Simulation summary

formula, symmetry, case, functional, remark, result
HfTaSTe3, P3m1, -, HSEsol, -, calculated VBM–CBM gap 0.00 eV
rhombohedral BiFeO3, -, (11-20) in-plane biaxial strain of +1%, r2SCAN meta-GGA, -, calculated VBM–CBM gap 1.95 eV
SnGeSi7C3, "Cm, No. 8", (001) in-plane biaxial strain of -1.5%, DFT (PBEsol), -, atomic volume 15.2 Å3/atom
Ca2Ir4ZnSi3, P-4m2, -, HSE06 hybrid DFT, -, atomic volume 16.8 Å3/atom
rhombohedral BiAlO3, R3c, +1.2% uniaxial strain along [11-20], DFT (PBEsol), -, atomic volume 11.1 Å3/atom
Ti6NbAl5, Cmmm, -, DFT (PBEsol), -, ΔH_f -0.33 eV per atom
NbSeS, "P-3m1, No. 164", "P-3m1 ordering, 12% unlike pairs", rSCAN, doubtful: it includes the strain energy of another functional's geometry, energy difference ΔE with respect to the P-3m1 arrangement having 25% dissimilar-atom pairs 0.525 meV/atom
Sr3GeS, "Pm-3m, No. 221", -, PBEsol+SOC, -, ΔH_f -0.91 eV per atom
C3H5NTe2, "P-1, No. 2", -, r2SCAN meta-GGA, doubtful, m_e* 1.17 m_0
Bi3SbSeTe5, "Pm, No. 6", (001) in-plane biaxial strain of +0.5%, HSE06+D3, -, calculated VBM–CBM gap 0.55 eV
Cs2SiF6, Fm-3m, on the lattice of Cs2RuF6, HSE06 hybrid DFT, -, calculated VBM–CBM gap 9.14 eV
V4MnRu, "P4/mmm, No. 123", -, MACE-MPA-0 (machine-learned potential), without LO-TO splitting, top zone-centre optical mode 328 1/cm